Simulation summary

According to GGA-PBEsol, monoclinic Zn3HgS2Se2 (Pm) has a mh* (harmonic average over directions) of 0.243 m_e, a Hill shear modulus of 25.51 GPa, an E_Hill of 67.83 GPa, a VRH Poisson's ratio of 0.330 and a speed of sound (longitudinal, polycrystalline) of 4.165 km s⁻¹.

According to r²SCAN, monoclinic Zn2Pb2SeSTe2 (Pm) has a mh* (harmonic average over directions) of 0.627 m_e.

At the rVV10 level, monoclinic Tl4I3Cl (Cm) (remark: doubtful) shows a mh* (harmonic average over directions) of 0.465 m_e.

According to r2SCAN+D3(BJ), rhombohedral GaInSSe (R3m) has a mh* (harmonic average over directions) of 0.371 m_e.

According to r2SCAN+rVV10, monoclinic GaInAlBAs4 (Pm) (remark: doubtful) has a mh* (harmonic average over directions) of 0.153 m_e.

At the rVV10+SOC level, hexagonal NdHI2 (P6_3/mmc) shows a mh* (harmonic average over directions) of 3.778 m_e, a largest atomic spin magnetic moment of 2.876 μB and a maximum absolute local orbital moment of 0.790 μB.

According to r²SCAN, monoclinic HgCd3SSe3 (Pm) has a mh* (harmonic average over directions) of 0.213 m_e, a maximum phonon frequency at Γ (simulation cell) of 262.0 cm⁻¹ and an E_mix (ref. Cd4SSe3 and Hg4SSe3, both Pm) of 7.436 meV per atom.

At the GGA-PBEsol level, tetragonal TiCu4Se4 (I-42m) (remark: doubtful) shows a mh* (harmonic average over directions) of 1.127 m_e.

At the BLYP level, Sr2HgP2 (I4/mmm) shows a mh* (harmonic average over directions) of 0.425 m_e, an elastic constant C11 of 68.01 GPa, an elastic constant C12 of 19.15 GPa, an elastic constant C13 of 6.37 GPa and an elastic constant C33 of 84.12 GPa.

At the r²SCAN level, trigonal Zn8SeTe7 (P3m1) shows a mh* (harmonic average over directions) of 0.289 m_e.

According to GGA-PBEsol, tetragonal Au2BaO2 (I4_1/amd) has a mh* (harmonic average over directions) of 0.358 m_e, a Hill shear modulus of 9.87 GPa, an E_Hill of 28.27 GPa, an elastic constant C11 of 89.91 GPa and an elastic constant C12 of 35.26 GPa.

According to GAM, tetragonal NbTlNa2O4 (I-42m) has a mh* (harmonic average over directions) of 3.263 m_e, a Hill shear modulus of 11.74 GPa, an E_Hill of 31.89 GPa, an elastic constant C11 of 79.75 GPa and an elastic constant C12 of 27.31 GPa.